scalar-relativistic r2SCAN gives a single gas-phase pair of neutral He and Fe atoms (energetically lowest electronic state obtained) an energy of the next electron configuration found above the lowest (0.05 Å apart) of 0.18 eV, an energy of the next electron configuration found above the lowest (0.1 Å apart) of 0.19 eV, an energy of the next electron configuration found above the lowest (0.125 Å apart) of 0.20 eV, an energy of the next electron configuration found above the lowest (0.15 Å apart) of 0.17 eV, an energy of the next electron configuration found above the lowest (0.2 Å apart) of 0.37 eV and an energy of the next electron configuration found above the lowest (0.25 Å apart) of 0.65 eV. scalar-relativistic r2SCAN gives a single gas-phase pair of neutral Sc and Ag atoms (energetically lowest electronic state obtained) an energy of the next electron configuration found above the lowest (0.45 Å apart) of 0.43 eV, an energy of the next electron configuration found above the lowest (0.5 Å apart) of 0.33 eV, an energy of the next electron configuration found above the lowest (0.6 Å apart) of 0.10 eV, an energy of the next electron configuration found above the lowest (0.7 Å apart) of 0.86 eV, an energy of the next electron configuration found above the lowest (1.1 Å apart) of 0.61 eV and an energy of the next electron configuration found above the lowest (1.2 Å apart) of 0.20 eV. scalar-relativistic r2SCAN gives a single gas-phase pair of neutral V and Ag atoms (energetically lowest electronic state obtained) an energy of the next electron configuration found above the lowest (0.8 Å apart) of 1 eV, an energy of the next electron configuration found above the lowest (1 Å apart) of 0.97 eV, an energy of the next electron configuration found above the lowest (1.1 Å apart) of 0.53 eV, an energy of the next electron configuration found above the lowest (1.2 Å apart) of 0.06 eV, an energy of the next electron configuration found above the lowest (1.3 Å apart) of 0.23 eV and an energy of the next electron configuration found above the lowest (1.4 Å apart) of 0.35 eV. scalar-relativistic r2SCAN gives an isolated pair of neutral Ti and Cu atoms (lowest electronic state found) an energy of the next electron configuration found above the lowest (0.8 Å apart) of 0.26 eV, an energy of the next electron configuration found above the lowest (0.9 Å apart) of 0.22 eV, an energy of the next electron configuration found above the lowest (1 Å apart) of 0.07 eV, an energy of the next electron configuration found above the lowest (1.1 Å apart) of 0.09 eV, an energy of the next electron configuration found above the lowest (1.2 Å apart) of 0.20 eV and an energy of the next electron configuration found above the lowest (1.3 Å apart) of 0.29 eV.